First-principles data

compound; case; theory; remark; result
bare Ru(0001); "H2 adsorbed on a full inhibitor layer of butyltrihydroxysilane (bound by Si(nBu)(OH)3 → SiC4H11O3* + ½ H2; 5.1 per nm²), 1.57 nm² cell"; r2SCAN+rVV10; -; "closest H···Ru contact, H of the molecule to Ru of the surface 1.72 Å; maximum H–H bond elongation in the adsorbed molecule relative to the free molecule 19 %; adsorbate net charge from Bader analysis -0.03 e"
disordered RuO2 layer on Ru(0001), with 3.8 OH per nm² (a model of ruthenium's native oxide), carrying the product of O-H* + Ru(tmm)(CO)3 → O-Ru(CO)3(tmm·H)*; H2 adsorbed, 1.57 nm² cell; r2SCAN+rVV10; "one patch of a glass that a learned potential made; the reference surface relaxed to a lower form"; "closest H···Ru contact, H of the molecule to Ru of the surface 2.88 Å; adsorbate net charge from Bader analysis 0.01 e"
amorphous WO3 with 4.1 OH per nm² (a model of tungsten's native oxide), carrying the product of O-H* + Ru(EtCp)(dmpd) → O-Ru(EtCp)* + Hdmpd; H2 adsorbed, A = 1.46 nm² per cell; r2SCAN+rVV10; "one patch of a glass that a learned potential made; the precursor's own reaction is doubtful"; "closest H···Ru contact, H of the molecule to Ru of the surface 1.74 Å; maximum H–H bond elongation in the adsorbed molecule relative to the free molecule 16 %; adsorbate net charge from Bader analysis -0.02 e"
amorphous MoO3 with 4.1 OH per nm² (a model of molybdenum's native oxide), carrying the product of Ru(cymene)(chd) → Ru(cymene)* + chd; H2 adsorbed, A = 1.46 nm² per cell; r2SCAN+rVV10; "includes a rearrangement of the surface; one patch of a glass that a learned potential made; the precursor's own reaction is doubtful"; "closest H···Ru contact, H of the molecule to Ru of the surface 1.79 Å; maximum H–H bond elongation in the adsorbed molecule relative to the free molecule 12 %; adsorbate net charge from Bader analysis 0.04 e"